Computed values

crystal; symmetry; system; method; remark; per-interstitial energy change for a start instead from the site picked by a machine-learned interatomic potential [eV]; change in energy per interstitial if begun instead near sites of Co, with those atoms pushed between the sites [eV]
CoSi₂; #225; C atoms dispersed at random in the lattice interstices, 2.9 per 100 lattice sites, begun on the site that a DFT search chose; r2SCAN on PBEsol geometries; the interstitials may not be on their most stable site; 0.13; -0.06